Simulation summary

Q: What does HISS give for SrGaAlSe4(1 0 0) (No. 125) (15.3 Å slab)?
A: The computed Eg is 3.4 eV.